reaction H₃PO₄ + Si(OH)₃(OGa(OH)₂(H₂O)) → Si(OH)₃(OP(O)(OH)₂) + Ga(OH)₃(H₂O) in aqueous solution, undissociated molecules at 1 mol/L in pure water, no explicit solvent by PBE0-D3(BJ)/SMD//B3LYP-D4 (remark: checked against only a few measurements) => Gibbs free energy of reaction at 25 °C 19.4 kJ/mol
reaction Si(NH₂)₃(CH₂SiH₃) + H₂O → SiH₃(CH₃) + Si(OH)(NH₂)₃ in aqueous solution, undissociated molecules at 1 mol/L in pure water, no explicit solvent by r2SCAN-D4/SMD//B3LYP-D4 (remark: checked against only a few measurements) => Gibbs free energy of reaction at 25 °C -105.5 kJ/mol
formation of [InCl(OH)₃]⁻ and NH₃ from [In(OH)₃(NH₂)]⁻ and HCl in aqueous solution, undissociated molecules at 1 mol/L in pure water, no explicit solvent by ωB97M-V/SMD//B3LYP-D4 (remark: checked against only a few measurements) => Gibbs free energy of reaction at 25 °C -143.6 kJ/mol, electronic energy change of the reaction -152.2 kJ/mol
aq. reaction forming Si(OH)₃(OOH) plus SiH₃(NHSiH₃) from H₂O₂ plus Si(OH)₃(N(SiH₃)₂), undissociated molecules at 1 mol/L in pure water, no explicit solvent by ωB97M-V/SMD//B3LYP-D4 (remark: checked against only a few measurements) => Gibbs free energy of reaction at 25 °C -15.9 kJ/mol, electronic energy change of the reaction -5.2 kJ/mol
the aqueous reaction C8H24O4Si4 (SMILES C[Si]1(C)O[Si](C)(C)O[Si](C)(C)O[Si](C)(C)O1) + H2O → Si(OH)(CH3)2(OSi(CH3)2(OSi(CH3)2(OSi(OH)(CH3)2))), undissociated molecules at 1 mol/L in pure water, no explicit solvent by PBE0-D3(BJ)/SMD//B3LYP-D4 (remark: checked against only a few measurements) => Gibbs free energy of reaction at 25 °C 28.2 kJ/mol